Calculated properties

| Compound | Symmetry | Case | Method | Mean outward shift of the defect site's first shell of neighbours [Å] | Largest shift of a host atom [Å] |
|---|---|---|---|---|---|
| Na<sub>2</sub>Ga<sub>2</sub>GeS<sub>6</sub> | No. 43 | neutral Ga vacancy, 44-atom cell | HSE06 | -0.430 | 0.996 |